Calculations on Hf4Zr3TiO4 (Cm) with vdW-DF-cx (remark: doubtful: it includes the strain energy of another functional's geometry) yield an enthalpy of mixing ΔH$_{mix}$ from the P2/m end members HfTiO and HfZrO of 9.489 meV per atom.